Task: estimate the transition-state theory on r2SCAN+rVV10 result for MoO2Cl2 adsorbed on a full inhibitor layer of (dimethylamino)trimethylsilane (bound by SiMe3(NMe2) → SiC5H14N* + ½ H2; 1.9 per nm²) on clean copper (110) surface (supercell area 1.08 nm², p_gas = 10 Pa) (remark: not checked against measurements; with estimated vibrations).
Answer: log₁₀ of the equilibrium fractional surface coverage of the undissociated molecule at 400 °C, reactions excluded -0.6